Simulation summary

Compound	Symmetry	Theory	Highest longitudinal-optic (LO) polar mode frequency [cm⁻¹]
CaB2N2H10 (calcium amidoborane)	C2	r²SCAN and r²SCAN+rVV10	3528